Simulation summary

Q: What does DFT-r2SCAN give for a Zn atom (bonded to 4 O; 2.79 Å from the defect) at interstitial H (charge -1; as a hydroxyl; nearest metals Zn at 2.3 Å, Ga at 2.5 Å, Zn at 2.8 Å, Ga at 2.9 Å and Ga at 3.2 Å) in amorphous InGaZnO4 (a-InGaZnO4) (remark: such values missed their lab check; a learned potential made the glass; it may ionize in a larger cell; metals trap two of the electrons, and in HSE06 such forms are almost never as stable as charge +1; includes a lasting rearrangement of the glass)?
A: The ⁶⁷Zn quadrupole coupling C_Q (eQV_zz/h) is -18.3 MHz and the electric field gradient asymmetry parameter is 0.80.

Q: What does LAK on r2SCAN geometries give for In2O3 (Ia-3) with Ge on 3.12% of the In sites (9.5×10²⁰ cm⁻³) (periodic array of neutral dopants, site beside 6 O, at the undoped r2SCAN lattice, site symmetry -3, no spin-orbit coupling) (remark: the same calculation in HSE06 missed its lab check; another form is close in energy, and other methods may prefer it)?
A: The Fermi level position above the VBM is 2.986 eV, the optical band gap widening is 1.085 eV, the optical (conductivity) effective mass of electrons is 0.394 m0 and the unscreened Drude plasma energy is 1.83 eV.

Q: What does r2SCAN+rVV10 give for a surface O atom (bonded to 3 Hf, and to Si of the adsorbate; 1.1 Å below the adsorbate-free surface's top heavy atom) beside the adsorbed product of the step O-H* + Si2Cl6 → O-Si(SiCl3)Cl2* + HCl (SiCl3 = trichlorosilyl) on OH-terminated m-HfO2(-111) (terminal OH: 2.3 nm⁻², bridging OH: 2.3 nm⁻²) (adsorption density 0.76 nm⁻²) (remark: the product may have lower forms)?
A: The shortest O–Hf bond length is 2.29 Å, the longest O–Hf bond length is 2.35 Å and the interatomic distance of the O-Si bond (substrate to adsorbate) is 1.76 Å.

Task: estimate the DFT-r2SCAN result for Ni on B's site in BN (F-43m) (neutral, 3 unpaired electrons).
Answer: off-center displacement of Ni 0.00 Å

Task: estimate the r2SCAN+rVV10 result for the 180° domain wall on the (100) plane in tetragonal Pb0.500Sr0.500TiO3 (180-site random alloy, single realization) (remark: not checked against measurements).
Answer: EDW 43 mJ/m²

Q: What does r2SCAN on r2SCAN+rVV10 geometries give for a surface Ni atom (bonded to 6 Al and 4 Ni, and to Cl and Ga of the adsorbate; 0.1 Å below the adsorbate-free surface's top heavy atom) beside reacted GaCl3 (split into Cl2Ga (on Al and Ni) and Cl (on Al and Ni)) on bare NiAl(110) (coverage 1.08 per nm²) (remark: other products may be lower)?
A: The Bader atomic charge q(Ni) in the electronic ground state is -1.26 e and the atoms-in-molecules (AIM) charge on Ni with the core vacancy present and its charge counted is -0.51 e.

Q: What does r2SCAN+rVV10 give for Cr(CO)6 adsorbed on Si(100)-(2×1), with one OH and one H on each dimer, and every OH on the same side of the row (coverage 0.85 per nm², intact) (remark: the clean slab may have lower forms)?
A: The adsorption-induced change in vacuum level, ΔE_vac is 0.03 eV.

Q: What does transition-state theory with Eckart tunneling on PBE0-D3(BJ)//ωB97X-D3(BJ) give for the gas-phase reaction HfCpCl3 + cyclo[NHSiH2NHSiH2] → Hf(cyclo[NSiH2NHSiH2])Cl3 + CpH (second reactant: a molecular model of a silazane ring of two Si; surface modeled: silicon nitride) (remark: not checked against measurements; a structure keeps a stray imaginary mode)?
A: The log10 rate constant (cm3 molecule-1 s-1, 100 °C, high-P limit) is -29.2, the log10 rate constant (cm3 molecule-1 s-1, 200 °C, high-P limit) is -26.4, the log10 rate constant (cm3 molecule-1 s-1, 300 °C, high-P limit) is -24.6 and the log10 rate constant (cm3 molecule-1 s-1, 400 °C, high-P limit) is -23.2.

Task: estimate the r2SCAN+rVV10 result for the band of the bend of GeH bonded to three Si (2 modes per cell) on Si0.5Ge0.5(100)-(2×1) with the single dangling bond of every dimer atom passivated by H (simulation cell of 1.2 nm²) (remark: not checked against measurements; this method's intensities are noisy on Si and Ge, and weak ones by twofold or more; one random arrangement of the alloy).
Answer: out-of-plane IR intensity per cell 0.3 km/mol

Task: estimate the PBE0-D3(BJ) result for the gas-phase reaction Co(MeCp)(cod) + H2 → CoH(cod) + MeCpH (cod: 1,5-cyclooctadiene).
Answer: magnitude of the imaginary vibrational frequency at the first-order saddle point 896 cm⁻¹, length of the cleaving H-H bond at the saddle point 1.315 Å, Co-C distance of the breaking bond at the TS 2.154 Å, dTS(C-H), forming bond 1.393 Å and dTS(Co-H), forming bond 1.528 Å

Task: estimate the transition-state theory with Eckart tunneling on ωB97M-V//ωB97X-D3(BJ) result for the gas-phase reaction Si(CH3)3(NHSi(CH3)3) + cyclo[OSiH2OSiH2OSiH2] → Si(CH3)3(NHSiH2OSiH2OSiH2OSi(CH3)3) (second reactant: a molecular model of a siloxane ring of three Si; surface modeled: silica) (remark: not checked against measurements).
Answer: log10 rate constant (cm3 molecule-1 s-1, 100 °C, high-P limit) -32.2, log10 rate constant (cm3 molecule-1 s-1, 200 °C, high-P limit) -29.0, log10 rate constant (cm3 molecule-1 s-1, 300 °C, high-P limit) -26.9 and log10 rate constant (cm3 molecule-1 s-1, 400 °C, high-P limit) -25.4

Q: What does rev-vdW-DF2//r2SCAN+rVV10 give for the reaction O-[C3H9Si]* + Ru(EtCp)2 → O-Ru(EtCp)* + [C3H9Si]EtCp (Ru(EtCp)2 = bis(ethylcyclopentadienyl)ruthenium) at a full inhibitor layer of (dimethylamino)trimethylsilane (bound by SiMe3(NMe2) + H* → SiC3H9* + C2H7N; 2.5 per nm²), less one molecule per cell, on OH-terminated α-cristobalite SiO2(101) (single silanols, 4.9 OH/nm²) (supercell area of 1.63 nm²) (remark: not checked against measurements; a higher saddle may lie on the way; from a constrained structure, not a true saddle)?
A: The transition-state energy relative to the separated reactants is 2.78 eV and the surface reaction barrier starting from the adsorbed state is 3.52 eV.